Experimentally, NiS (R3m) has a density of 5.25 g/cm³ (millerite) and a cohesive energy of 4.12 eV per atom (millerite). At the DFT (PBE) level, millerite (nickel sulphide) (R3m, No. 160) shows a density of 5.44 g/cm³, an energy above competing phases of 13 meV/atom, a cohesive energy of 4.28 eV/atom and a states at Fermi level of 0.51 per eV per atom.

As measured, Al2CO (wurtzite, P63mc) has a density of 3.09 g/cm³ (X-ray density). At the DFT (r2SCAN) level, aluminium monoxycarbide (Pna2_1, No. 33) shows a density of 3.06 g/cm³, an energy above competing phases of 81 meV/atom and a cohesive energy of 5.84 eV/atom.

At the DFT (r2SCAN) level, Zr2CuSbP2 (R3m, No. 160) shows a density of 6.01 g/cm³, an energy above competing phases of 112 meV/atom, a cohesive energy of 5.02 eV/atom and a states at Fermi level of 0.38 per eV per atom.

At the r2SCAN+rVV10 level, YZr2Po3Te3 (P-31m) shows a density of 7.10 g/cm³, an energy above competing phases of 61 meV/atom, a cohesive energy of 4.45 eV/atom and a states at Fermi level of 0.28 per eV per atom.

At the r2SCAN+rVV10 level, cubic cesium hexaiodotitanate shows a density of 4.79 g/cm³, an energy above competing phases of -60 meV/atom and a cohesive energy of 3.02 eV/atom.

According to r2SCAN+rVV10, Th3Ni3Sb4 (I-43d, No. 220) has a density of 10.28 g/cm³, an energy above competing phases of -190 meV/atom and a cohesive energy of 5.53 eV/atom.

At the DFT (r2SCAN) level, Tb2PtAl6Si4 (R-3m, No. 166) shows a density of 5.18 g/cm³, an energy above competing phases of -18 meV/atom and a states at Fermi level of 0.21 per eV per atom.

According to r2SCAN+rVV10, BaLaGa (Pmmn) has a density of 4.84 g/cm³, an energy above competing phases of 29 meV/atom, a cohesive energy of 3.59 eV/atom and a states at Fermi level of 0.85 per eV per atom.

At the DFT (r2SCAN) level, Rh2CdGe (P4/mmm, No. 123) shows a density of 10.76 g/cm³, an energy above competing phases of -3 meV/atom, a cohesive energy of 4.36 eV/atom and a states at Fermi level of 0.33 per eV per atom.

At the r2SCAN+rVV10 level, PbEuTe2 (P4/mmm, No. 123) shows a density of 7.37 g/cm³, an energy above competing phases of 5 meV/atom and a cohesive energy of 3.85 eV/atom.

At the DFT (r2SCAN) level, Sr2AlH4I3 (P2_1, No. 4) shows a density of 3.49 g/cm³, an energy above competing phases of 33 meV/atom and a cohesive energy of 3.03 eV/atom.

According to r2SCAN+rVV10, Ca2BiI (P6_3/mmc, No. 194) has a density of 4.90 g/cm³, an energy above competing phases of 31 meV/atom and a cohesive energy of 3.46 eV/atom.